With PET-OMat-S (machine-learned potential), we obtain for K2FeRuS6 (R3m) a volume per atom of 24 Å^3/atom.

Calculations on iron incorporated on the nickel sublattice in CaNi₂Cu₄ (I4/mmm) (on 1 of 8 sublattice sites) with r2SCAN yield a ΔE_sub of 0.2 eV.

Calculations on a neutral Al-on-Ir antisite in LaIr2Al3 (P6/mmm) (36-atom cell) with MVS yield a D(E) averaged from about 0.4 eV below to about 0.4 eV above EF of 0.510 states/eV per atom.

With vdW-DF2, we obtain for a neutral molybdenum vacancy (site 4 of 4) in Nb₃Mo₁₃ (Pm3̄m) (simulation box of 32 atoms) (remark: doubtful) a D(E) averaged from about 0.4 eV below to about 0.4 eV above EF of 0.656 states/eV per atom.

With r2SCAN, we obtain for Sr2AgAuBi2 (P-4m2) a transverse elastic wave velocity in the polycrystal of 1.497 km/s and a θD^el of 159.9 K.

Calculations on cobalt incorporated on the platinum sublattice (next to 8 Al, 1 Cu, 4 Ni and 1 Pt) in Pt₂Ni₃CuAl₆ (Cm) (on 1 of 6 sublattice sites) with r2SCAN yield a lattice parameter a of 12.46 Å, a lattice constant b of 4.150 Å, a unit-cell parameter c of 7.197 Å, an average bond length at the dopant site (14 nearest neighbors) of 2.671 Å and a relative variation of the volume per atom of -1.417 %.

With HSE12, we obtain for LaYCd₆ (P4/mmm) a bulk modulus of 58 GPa.

Calculations on Ru₄NiAl₅ (101) (P4/mmm) (11.7 Å thick film) with r2SCAN yield an E_surf of 2.7 J/m^2.

Calculations on a neutral lead interstitial in Pb₆Sn₂Se₃Te₅ (Amm2) (simulation box of 32 atoms) with optB88-vdW yield a calculated energy gap between occupied and unoccupied states of 0.000 eV.

Calculations on Cu₂P (Fm3̄m) with PBEsol yield a C44 of 59.18 GPa, a Voigt-Reuss-Hill Poisson ratio ν_VRH of 0.336, a speed of sound (longitudinal, polycrystalline) of 5.590 km/s, a transverse elastic wave velocity in the polycrystal of 2.776 km/s and a θD^el of 390.8 K.

Calculations on a neutral N interstitial in BaRh6Ge4 (P-6m2) (33-atom cell, from the pure elements) with r²SCAN+SOC (remark: doubtful: it includes the strain energy of another functional's geometry) yield an energy of formation of 2.1 eV.

Calculations on La₄Pd₂Ag₅ (100) (P2/m) (22.1 Å thick film) with HISS (remark: doubtful: it includes the strain energy of another functional's geometry) yield an E_surf of 0.8 J/m^2.